Crystal & Space group & Case & Functional & Calculated band gap [eV] \\
\hline
C$_5$Hf$_4$Zr & #139 & - & r2SCAN+SOC & 0.00 \\
Nb$_2$TaW$_3$ & #123 & (110) surface, d$_{slab}$ = 6.8 Å & r2SCAN+SOC & 0.00 \\
GdIS & #59 & atomically thin sheet, 2 layers thick & HSE06+D3(BJ) & 3.36 \\
FLiSrTe & #129 & - & HSE & 3.38 \\
beta-silyl rubidium & - & (010) surface, d$_{slab}$ = 13.4 Å & LDA & 2.17 \\
Pd$_3$Pt$_4$Sb & #139 & (100) surface, d$_{slab}$ = 7.9 Å & HSE & 0.00 \\
Pd$_4$Si$_4$Sr & - & (100)-oriented film, thickness ≈ 8 Å, indices referred to the ordered cell, Cu substituted for the outermost Pd & HSE12s+SOC & 0.00 \\
ScPoBr & Pmmn & sheet, 1 layer & r2SCAN+D3(BJ) & 0.49 \\
Al$_3$AuRu$_2$ & #123 & (110) surface, d$_{slab}$ = 6.5 Å & HSE & 0.00 \\
MgYPd & P-62m & - & GGA-PBEsol & 0.00 \\
FeMnS$_2$ & #115 & atomically thin sheet, 2 layers thick & r2SCAN+D3(BJ) & 0.00 \\
HfSeTe$_2$ & #6 & - & r2SCAN+D3(BJ) & 0.00 \\
Al$_3$Pd$_4$Ti & #166 & - & GGA-PBEsol & 0.00 \\
VMo6 & R-3m & - & MS-PBEl & 0.00 \\
Co2C & Pnnm & - & HSE & 0.00 \\
Ba$_4$Br$_5$Sb & #12 & (010) surface, d$_{slab}$ = 7.4 Å & HSE & 1.39 \\